Calculated properties

formula; case; method; remark; result
Ru(0001), with a quarter layer of O in hcp hollows (2×2); "C atom (bonded to H and 2 C, and to Ru of the surface; one of 2 alike) of intact adsorbed NiCp2, coverage 0.99 per nm²"; r2SCAN+rVV10; partly dissociated, with a bond stretched by over 18%; "d(C–H) 1.09 Å; smallest bonded C–C distance 1.45 Å; upper end of the C–C bond-length range 1.46 Å; adsorbate–surface C–Ru bond length 2.28 Å; height relative to the topmost heavy atom of the surface before adsorption 1.1 Å"
silanol-terminated SiO2 (α-cristobalite, (101) face) with 4.9 single ≡Si–OH sites per nm²; "C atom (bonded to 2 H, O and C; one of 3 alike) of intact adsorbed Al(OEt)3, 0.61 nm⁻² coverage"; r2SCAN+rVV10; -; "d(C–H) 1.10 Å; d(C–O) 1.40 Å; d(C–C) 1.52 Å; height relative to the topmost heavy atom of the surface before adsorption 3.5 Å"
bare monoclinic-phase HfO2 (001) substrate; "C atom (bonded to 3 H and Si; one of 3 alike) of intact adsorbed SiMe4, 0.95 nm⁻² coverage"; r2SCAN+rVV10; the surface is metastable, as it has a lower form; "d(C–H) 1.09 Å; d(C–Si) 1.87 Å; height relative to the topmost heavy atom of the surface before adsorption 3.6 Å"
bare monoclinic-phase ZrO2 (-111) substrate; C atom (bonded to H and 3 F) of intact adsorbed CHF3, 0.75 nm⁻² coverage; r2SCAN+rVV10; -; "d(C–H) 1.10 Å; length of the shortest carbon–fluorine bond 1.32 Å; longest C–F bond 1.37 Å; height relative to the topmost heavy atom of the surface before adsorption 1.7 Å"